Computed values

hydrogenated amorphous silicon, with 10% H (modelled as H12Si108), reaction Si-H + HCl → Si-Cl + H2 of one molecule with one Si-H bond, at one 1.49 Å bond picked as typical, with the attacked Si bonded to 2 H and 2 Si, and the leaving H to 1 Si, in the product by r²SCAN+rVV10 (remark: a learned potential made the glass) => distance from the attacked Si to the molecule's Cl 2.10 Å